{"compound": "the product complex of the gas-phase reaction MoH2Cp2 + SiH(NH2)3 → MoH3Cp + Si(NH2)3(cyclo[CHCHCHCHCH])", "system": "singlet; second reactant: a molecular model of a hydride on nitride; surface modeled: silicon nitride", "method": "r2SCAN-D4//ωB97X-D3(BJ)", "remark": "not checked against measurements", "enthalpy minus the summed enthalpies of the isolated reactants, all at 298 K [kJ mol⁻¹]": 54.7}
{"compound": "intermediate of the gas-phase reaction Ru(C2H5)Cp(CO)2 + Si(OH)(OSiH3)3 → Ru(C2H5)(OH)(CO)2 + Si(OSiH3)3(cyclo[CHCHCHCHCH])", "system": "singlet, with both the old and the new bonds; second reactant: a molecular model of a lone silanol; surface modeled: silica", "method": "PBE0-D3(BJ)//ωB97X-D3(BJ)", "remark": "not checked against measurements", "enthalpy minus the summed enthalpies of the isolated reactants, all at 298 K [kJ mol⁻¹]": 122.0}
{"compound": "reactant complex of the gas-phase ligand exchange Ti(N(CH3)2)2Cl2 + AlH3 → TiH(N(CH3)2)2Cl + AlH2Cl", "system": "singlet state", "method": "PW6B95-D3(BJ)//ωB97X-D3(BJ)", "remark": "not checked against measurements", "enthalpy minus the summed enthalpies of the isolated reactants, all at 298 K [kJ mol⁻¹]": -135.7}
{"compound": "the product complex of the gas-phase protolysis GeCl2(NH2)2 + NH3 → GeCl(NH2)3 + HCl", "system": "singlet", "method": "PBE0-D3(BJ)//ωB97X-D3(BJ)", "remark": "not checked against measurements", "enthalpy minus the summed enthalpies of the isolated reactants, all at 298 K [kJ mol⁻¹]": 18.2}
{"compound": "reactant complex of the gas-phase abstraction Al(CH3CH(CH3)O)(CH3)2 + Br → Al(CH3C(CH3)O)(CH3)2 + HBr", "system": "spin doublet", "method": "r2SCAN-D4//ωB97X-D3(BJ)", "remark": "not checked against measurements", "enthalpy minus the summed enthalpies of the isolated reactants, all at 298 K [kJ mol⁻¹]": -153.6}
{"compound": "gas-phase encounter complex of WCl5 and SiH3OH leading to W(OSiH3)Cl4 and HCl", "system": "doublet; second reactant: a molecular model of a lone silanol, in its smallest model; surface modeled: silica", "method": "PBE0-D3(BJ)//ωB97X-D3(BJ)", "remark": "not checked against measurements; strong spin-orbit coupling is left out", "enthalpy minus the summed enthalpies of the isolated reactants, all at 298 K [kJ mol⁻¹]": -65.8}
{"compound": "product complex of the gas-phase protolysis NiCp(NO) + HCl → NiCl(NO) + CpH", "system": "singlet state", "method": "r2SCAN-D4//ωB97X-D3(BJ)", "remark": "not checked against measurements; spin-contaminated", "enthalpy minus the summed enthalpies of the isolated reactants, all at 298 K [kJ mol⁻¹]": -2.5}
{"compound": "reactant complex of the gas-phase abstraction Ru(MeCp)2 + Cl → Ru(cyclo[C(CH2)CHCHCHCH])(MeCp) + HCl", "system": "spin doublet", "method": "PBE0-D3(BJ)//ωB97X-D3(BJ)", "remark": "not checked against measurements", "enthalpy minus the summed enthalpies of the isolated reactants, all at 298 K [kJ mol⁻¹]": -110.6}